Computed values

formula  symmetry  case  theory  result
Be₂Zn₃SSe₄  R3m, no. 160  4 GPa  SevenNet-0 (machine-learned potential)  volume 19.4 Å^3/atom
Co₂NbSi₂  I4/mmm, no. 139  -  DFT (LDA)  frequency of the lowest Γ-point optical mode (negative values denote imaginary frequencies) 154.6 1/cm